First-principles data

## monoclinic P21/c ZrO₂ co-doped with Y (12.5%) and W (6.25%) on the cation sublattice, stress-free, one quasi-random Zr26Y4W2O64 cell
r²SCAN+rVV10 results
theoretical density: 6.051 g/cm^3
effective polar optical phonon frequency: 335 cm^-1